First-principles data

With r²SCAN, we obtain for AsBiGa2 (P-4m2, tetragonal) a wavenumber of the lowest-lying optical phonon at the Brillouin zone centre (negative if imaginary) of 59.67 cm^-1, an average κL at 300 K of 13.57 W/(m·K), an in-plane (⊥ c) lattice thermal conductivity at 300 K of 14.50 W/(m·K), a κph ∥ c at 300 K of 11.72 W/(m·K) and a lattice thermal conductivity (κxx + κyy + κzz)/3 at 300 K with one isotope per element of 13.71 W/(m·K). With r²SCAN, we obtain for HLaTe2 (P21/m, monoclinic) an electron band mass of 0.95 m0. Calculations on AlNi6Zr (P4/mmm, tetragonal) (+3% biaxial (110) strain at constant perpendicular cell length) with GGA-PBEsol yield a calculated electronic band gap of 0.00 eV. Calculations on TiSi4C5 (I-4m2) with GGA-PBEsol (remark: doubtful) yield an ε(0) of 13.8. With MS0, we obtain for FrScSe2 (R-3m, rhombohedral) an electron band mass of 0.55 m0. Calculations on AgPdTi2 (Fm-3m, cubic) (cell parameters taken from Sc2PdAg) with GGA-PBEsol yield a net magnetization of 0.43 μB per atom. Calculations on As2Ba2O8Sr (R-3m, rhombohedral) with r²SCAN+D3(BJ) (remark: doubtful: it includes the strain energy of another functional's geometry) yield a formation energy of -2.56 eV/atom. With LDA, we obtain for BaPt2Cd (R-3m) a formation energy of -0.52 eV/atom. Calculations on Al2SeY2 (R-3m, rhombohedral) with GGA-PBEsol yield a C44 of 56.93 GPa, a polarization-averaged intraband plasma energy of 2.684 eV, an ab-plane unscreened plasma frequency of 2.648 eV, an ωp ∥ c of 2.757 eV, a ρ × λ (directional average) of 38.33 10⁻¹⁶ Ω m² and a resistivity–mean free path product in the basal plane of 38.15 10⁻¹⁶ Ω m². Calculations on PSi2Zr6 (P-62m, hexagonal) with PET-MAD-S 1.6 (machine-learned potential) yield a C44 of 74.73 GPa, a νH of 0.274, a longitudinal sound speed in the polycrystalline material of 5.675 km/s, a speed of sound (shear waves, polycrystal) of 3.165 km/s and a Debye temperature ΘD from the average sound velocity of 389.6 K. Calculations on HfNb4 (C2/m, monoclinic) with HSEsol yield a volume of 18.3 A^3/atom. With rSCAN, we obtain for Ge2Si3Sn (I-4m2, tetragonal) (+2.4% uniaxial deformation along [001]) a calculated electronic band gap of 0.43 eV.